DFT results

crystal & space group & case & method & remark & result \\
\hline
4H-SiC & - & complex of an oxygen substitutional on carbon and a vacant silicon site (O$_{C}$–Va$_{Si}$), at the h site of C and the k site of Si, spin moment 1 μB in charge state -1 and 0 μB in charge state -2 & HSE06 & - & ΔQ (-1/-2) 0.75 amu^½ Å; maximum atomic displacement between charge states -1 and -2 0.07 Å \\
monoclinic HfO$_{2}$ & #14 & beryllium substitutional on hafnium (Be$_{Hf}$), net magnetization 1 μB (q = -1), 0 μB (q = -2) & r2SCAN & it has rearranged away from the named sites; one charge is never the lowest (negative U) & ΔQ (-1/-2) 2.85 amu^½ Å; maximum atomic displacement between charge states -1 and -2 0.14 Å \\
beta-Si$_{3}$N$_{4}$ & #176 & arsenic substitutional on silicon (As$_{Si}$), net magnetization 1 μB (q = -2), 0 μB (q = -3) & DD-r²SCAN & it has rearranged away from the named sites; one charge is never the lowest (negative U) & ΔQ (-2/-3) 2.72 amu^½ Å; maximum atomic displacement between charge states -2 and -3 0.26 Å \\
InGaZnO$_{4}$ & #10 & complex of hydrogen at an interstitial site and a native oxygen interstitial (H$_{i}$–O$_{i}$), cation-ordered structure, total magnetic moment 0 μB for q = +1 and 1 μB for q = 0, metastable configuration at q = +1 & HSE06 & one charge is never the lowest (negative U) & ΔQ (+1/0) 9.80 amu^½ Å; maximum atomic displacement between charge states +1 and 0 1.34 Å \\
Si-I & - & chlorine on a lattice site (Cl$_{Si}$), net magnetization 0 μB (q = +1), 1 μB (q = 0) & DD-r²SCAN & the spin is unsure; may be a broken-symmetry spin state & ΔQ (+1/0) 3.09 amu^½ Å; maximum atomic displacement between charge states +1 and 0 0.43 Å \\
wurtzite GaN & - & fluorine substitutional on nitrogen (F$_{N}$), net magnetization 0 μB (q = +2), 1 μB (q = +1) & HSE06 & one charge is never the lowest (negative U) & ΔQ (+2/+1) 3.25 amu^½ Å; maximum atomic displacement between charge states +2 and +1 0.63 Å \\
alpha-quartz SiO$_{2}$ & #154 & carbon substitutional on oxygen (C$_{O}$), net spin moment: 1 μB for charge +1, 2 μB for charge 0, metastable defect configuration for charge +1 & HSE06 & one charge is never the lowest (negative U) & ΔQ (+1/0) 2.21 amu^½ Å; maximum atomic displacement between charge states +1 and 0 0.23 Å \\
diamond-cubic Ge & Fd-3m & interstitial Zn, net spin 0 μB at charge +2 and 1 μB at charge +1 & HISS & - & ΔQ (+2/+1) 0.53 amu^½ Å; maximum atomic displacement between charge states +2 and +1 0.01 Å \\
interstitial H near the interface of amorphous HfO2 on amorphous Al2O3 & - & 1.4 Å into the amorphous Al2O3 from interface 2, bonded to 1 O at charge +1, bonded to 2 Hf at charge -1 & HSE06 & one site in one model; not converged with the cell's size; its depth differs with its charge; this method missed its lab check; includes rebonding & ΔQ (+1/-1) 15.5 amu^½ Å \\
monoclinic ZrO2 & P21/c & S on O's site, on the O site with 3 Zr neighbours at a mean 2.09 Å, net spin 0 μB at charge +6 and 1 μB at charge +5, in a metastable form at charge +5 & HISS & it has rearranged away from the named sites; one charge is never the lowest (negative U); an unsure charge correction & ΔQ (+6/+5) 1.89 amu^½ Å; maximum atomic displacement between charge states +6 and +5 0.14 Å \\
Si$_{2}$N$_{2}$O & #36 & tin substitutional on silicon (Sn$_{Si}$), net magnetization 0 μB (q = 0), 1 μB (q = -1) & DD-r²SCAN & one charge is never the lowest (negative U) & ΔQ (0/-1) 4.69 amu^½ Å; maximum atomic displacement between charge states 0 and -1 0.61 Å \\
O_i near the a-HfO$_{2}$/a-InGaZn$_{4}$O$_{7}$ interface & - & in amorphous HfO$_{2}$, 1.9 Å away from interface 1, relaxed coordination 2 × Hf + 1 × O in charge state +2 and 4 × Hf in charge state -2 & HSE06 & one site in one model; the glass itself may hold the carrier; this method missed its lab check; includes rebonding & ΔQ (0/-2) 19.3 amu^½ Å \\
alpha-Al$_{2}$O$_{3}$ & #167 & iron substitutional on aluminum (Fe$_{Al}$), net spin moment: 4 μB for charge +1, 5 μB for charge 0, metastable defect configuration for charge +1 & r2SCAN & - & ΔQ (+1/0) 1.36 amu^½ Å; maximum atomic displacement between charge states +1 and 0 0.13 Å \\